First-principles data

NaInO2 [R-3m], +1.6% biaxial strain in the (0001) plane by HSE06@PBE → calculated smallest direct gap 3.222 eV [experimental value: unstrained NaInO2 (R-3m): band gap = 3.9 eV (powder)]
BaPbZr2O6 [Pmm2], -1.6% uniaxial strain along [001] by DFT (PBE) → calculated smallest direct gap 3.601 eV
tetragonal ordered CdS0.5Se0.5 [P-4m2], on the lattice of Hg2SSe by HSE06 hybrid DFT → calculated smallest direct gap 1.738 eV
rhombohedral AlInGa2S6 [R3], +3% uniaxial strain along [11-20], other dimensions held by GW (G₀W₀@PBEsol) → calculated smallest direct gap 1.849 eV